We ran rev-vdW-DF2 on MoO2Br2 adsorbed on Si-terminated t-MoSi2(112) (remark: this method missed its lab check on binding energies; some starts fell apart, so it may be short-lived) and found that its harmonic free energy of adsorption at 10 Pa (200 °C) is -1.61 eV, its harmonic free energy of adsorption at 10 Pa (300 °C) is -1.32 eV and its harmonic free energy of adsorption at 10 Pa (400 °C) is -1.04 eV.
When CH3NCH2 adsorbed on Al-terminated Al3Ti(110) is calculated with rev-vdW-DF2 (remark: this method missed its lab check on binding energies), the harmonic free energy of adsorption at 10 Pa (200 °C) is 0.01 eV, the harmonic free energy of adsorption at 10 Pa (300 °C) is 0.29 eV and the harmonic free energy of adsorption at 10 Pa (400 °C) is 0.56 eV.
We ran optB88-vdW//rev-vdW-DF2 on atomic F adsorbed on Rh(111) (remark: the same calculation in rev-vdW-DF2 missed its lab check on binding energies) and found that its harmonic free energy of adsorption at 10 Pa (200 °C) is -2.76 eV, its harmonic free energy of adsorption at 10 Pa (300 °C) is -2.56 eV and its harmonic free energy of adsorption at 10 Pa (400 °C) is -2.36 eV.
When CH3 adsorbed on Si-terminated HfSi(210) (axes b < c < a) is calculated with r2SCAN+rVV10//rev-vdW-DF2 (remark: the same calculation in rev-vdW-DF2 missed its lab check on binding energies), the harmonic free energy of adsorption at 10 Pa (200 °C) is -0.58 eV, the harmonic free energy of adsorption at 10 Pa (300 °C) is -0.33 eV and the harmonic free energy of adsorption at 10 Pa (400 °C) is -0.08 eV.